Calculated properties

* gadolinium ruthenium oxide (GdRuO4) (space group P-1), at 600 K: r2SCAN meta-GGA cubic forces at classical thermal displacements percent of harmonic 22, four phonon percent of heat carrying phonons scattering 13, tunnelling percent of conductivity 32
* lanthanum magnesium sulfide (La2MgS4) (space group Pnma), at 300 K: r2SCAN+rVV10 cubic forces at classical thermal displacements percent of harmonic 20, four phonon percent of heat carrying phonons scattering 7, tunnelling percent of conductivity 7
* NiTeO4 (space group Imma), at 300 K: r2SCAN+U cubic forces at classical thermal displacements percent of harmonic 14, four phonon percent of heat carrying phonons scattering 3, tunnelling percent of conductivity 2
* nickel manganese titanium oxide (NiMnTi2O6) (space group R3), at 600 K: r2SCAN+U cubic forces at classical thermal displacements percent of harmonic 21, four phonon percent of heat carrying phonons scattering 10, tunnelling percent of conductivity 18
* FeMg7Si4O16 (space group P-1), at 600 K: r2SCAN+U cubic forces at classical thermal displacements percent of harmonic 20, four phonon percent of heat carrying phonons scattering 9, tunnelling percent of conductivity 21
* magnesium gallium aluminum selenide (MgGaAlSe4) (space group I-4), at 300 K: r2SCAN+rVV10 cubic forces at classical thermal displacements percent of harmonic 18, four phonon percent of heat carrying phonons scattering 7, tunnelling percent of conductivity 1
* MgZnZrO4 (space group Imma), at 600 K: r2SCAN meta-GGA cubic forces at classical thermal displacements percent of harmonic 24, four phonon percent of heat carrying phonons scattering 10, tunnelling percent of conductivity 13
* AlOCl (space group Pca21), at 600 K: r2SCAN+rVV10 cubic forces at classical thermal displacements percent of harmonic 22, four phonon percent of heat carrying phonons scattering 28, tunnelling percent of conductivity 11
* bismuth nickel oxide (space group R3), at 300 K: r2SCAN+U cubic forces at classical thermal displacements percent of harmonic 17, four phonon percent of heat carrying phonons scattering 4, tunnelling percent of conductivity 6
* BiSr4SbO (space group I4mm), at 300 K: r2SCAN+rVV10 cubic forces at classical thermal displacements percent of harmonic 17, four phonon percent of heat carrying phonons scattering 11, tunnelling percent of conductivity 5
* magnesium zinc nitride (Mg5ZnN4) (space group Pmmn), at 600 K: r2SCAN meta-GGA cubic forces at classical thermal displacements percent of harmonic 23, four phonon percent of heat carrying phonons scattering 12, tunnelling percent of conductivity 24
* WPO4F (space group C2/c), at 300 K: r2SCAN+U cubic forces at classical thermal displacements percent of harmonic 14, four phonon percent of heat carrying phonons scattering 25, tunnelling percent of conductivity 7